Computed values

crystal; space group; case; functional; calculated band gap [eV]
BeSrAsH; No. 156; -; r2SCAN meta-GGA; 1.88
IrCuS2; No. 11; -; MS2; 1.10
In5Ti2; -; thin (100)-oriented layer, about 10 Å thick, with gallium in place of the outermost indium; HSE06 hybrid DFT; 0.00
(100)-oriented CuIr2Ta surface; No. 139; slab thickness = 4.0 Å; r2SCAN meta-GGA; 0.00
(100)-oriented HfCu2S3 surface; No. 11; slab thickness = 12.1 Å; HSE06 hybrid DFT; 1.49
Sn2Ge3Se2Te3; R3m; (11-20) surface, 4.2 Å film; rMS-RPBEl; 1.01
(100)-oriented MoTa5 surface; No. 12; slab thickness = 14.7 Å; HSE06 hybrid DFT; 0.00
MgHfN2; R-3m; -; HSE06 hybrid DFT; 2.27
Cu6InSn; P-6m2; -; AM05; 0.00
(010)-oriented Bi2Ba2O2Te3 surface; No. 12; slab thickness = 4.3 Å; r2SCAN meta-GGA; 2.11
Zr2B; No. 160; -; HSE06 hybrid DFT; 0.00
tribarium tungstate; No. 148; -; WC; 3.05